Computed values

one-shot HSE06 on r²SCAN+rVV10 orbitals and geometries predicts that a slab model of the orthorhombic Pca21 HfO2 (111) surface (free-standing, 5 cation layers) (polar direction c, 3 O → 2 N exchanges at a density of 1 per 45 Å² on each side) (remark: not checked against measurements; the k-mesh can miss a band edge) has an ionization energy (IE) of the surface toward which the polarization points of 5.21 eV, an E_vac − E_CBM at the positive polar face of 1.60 eV, a depth of the conduction band minimum below the vacuum level of the negative polar face of 3.09 eV and a computed energy gap (counting any surface states) of 3.62 eV.